First-principles data

- Ba6AgS5 [P-3m1]: r2SCAN+rVV10 modulus of rigidity (G) 19 GPa, elastic modulus 49 GPa
- Hf3Re3N [Fd-3m]: DFT-r2SCAN modulus of rigidity (G) 131 GPa, elastic modulus 333 GPa